Q: What does PBEsol+SOC give for orthorhombic Ru₂IrCo₃Ni₂ (Pmmm) (biaxial ε∥ = -1.5%, (001) plane)?
A: The DOS within ~0.2 eV of EF is 1.257 states/eV per atom, the highest spin moment of any atom is 1.464 μB and the maximum absolute site-resolved orbital moment m_orb is 0.061 μB.